Computed values

PBEsol+SOC run on MgAg (space group R-3m), -4.5% biaxial strain in the (0001) plane, other dimensions held finished: density of states within about 0.2 eV of the Fermi energy = 0.310 states/eV per atom, ⟨vF⟩ = 10.39 10⁵ m/s
r2SCAN+rVV10 run on tetragonal Bi2Pd (space group I4/mmm) finished: density of states within about 0.2 eV of the Fermi energy = 0.416 states/eV per atom, ⟨vF⟩ = 8.590 10⁵ m/s